Simulation summary

amorphous InGaZnO_x (In/Ga/Zn molar ratio 3/2/1), O atom (bonded to 2 In and 1 Ga; 3.96 Å from the defect) at an O vacancy (charge 0; the missing O was bonded to 1 In, 2 Ga and 1 Zn; nearest metals Ga at 1.8 Å, In at 1.8 Å, Zn at 2.5 Å, Ga at 2.5 Å and Ga at 3.5 Å) by DFT (r2SCAN) (remark: such values missed their lab check; a learned potential made the glass) → ¹⁷O quadrupolar coupling constant C_Q 1.96 MHz, asymmetry parameter η of the electric field gradient tensor 0.39
tetragonal tungsten disilicide (I4/mmm, no. 139), Y_{W} defect, rich limits from the elemental reference phases or the onset of spontaneous vacancy formation, neglecting secondary compound phases by RPBE on r2SCAN geometries (remark: not checked against measurements; may not be converged with the cell's size) → dissolution energy of Y from bulk Y (W-rich) 2.54 eV, dissolution energy of Y from bulk Y (Si-rich) 1.63 eV
orthorhombic platinum silicide (Pnma, no. 62), MnP-type cell with c > a > b, [001] shear loading on (010), otherwise stress-free by DFT (r2SCAN) (remark: in r2SCAN the structure is unstable, or nearly so, even before it's strained) → strain perpendicular to the slip plane at a shear strain of 1.4% 0.0 %, strain perpendicular to the slip plane at a shear strain of 3.5% 0.2 %, strain perpendicular to the slip plane at a shear strain of 7% 0.9 %, strain perpendicular to the slip plane at a shear strain of 10.5% 2.1 %, strain perpendicular to the slip plane at a shear strain of 14% 3.9 %, strain perpendicular to the slip plane at a shear strain of 17.5% 6.0 %
amorphous In-Ga-Zn oxide (In:Ga:Zn = 3:1:1), Ga atom (bonded to 4 O; 3.24 Å from the defect) at interstitial H (charge -1; as a hydroxyl; nearest metals Ga at 2.5 Å, In at 2.6 Å, In at 2.7 Å, Zn at 2.8 Å and In at 2.8 Å) by DFT (r2SCAN) (remark: such values missed their lab check; a learned potential made the glass; it may ionize in a larger cell; metals trap two of the electrons, and in HSE06 such forms are almost never as stable as charge +1) → nuclear quadrupole coupling constant C_Q of ⁷¹Ga -17.2 MHz, asymmetry parameter η of the electric field gradient tensor 0.66